{"compound": "melt-quenched amorphous InGaZnO₄ (quench rate 3 K/ps)", "system": "O atom (bonded to 1 Ga and 2 Zn; 3.94 Å from the defect) at interstitial H (charge -1; as a hydroxyl; nearest metals Zn at 2.5 Å, Ga at 2.7 Å, Ga at 2.8 Å, Zn at 2.8 Å and In at 2.9 Å)", "method": "DFT (r2SCAN)", "remark": "such values missed their lab check; a learned potential made the glass; metals trap two of the electrons, and in HSE06 such forms are almost never as stable as charge +1", "NQCC C_Q for ¹⁷O [MHz]": 5.14, "quadrupole asymmetry parameter η": 0.10}